DFT results

Ti4TaGe3 (I4/mcm); r2SCAN; mean E_vac for a set of vacancies: 2.08 eV
TcGe (P2_13); r2SCAN; mean E_vac for a set of vacancies: 1.12 eV
CaGaAlGe (P-3m1); r2SCAN; mean E_vac for a set of vacancies: 1.85 eV
AuCd-type MoIr; r2SCAN; mean E_vac for a set of vacancies: 3.11 eV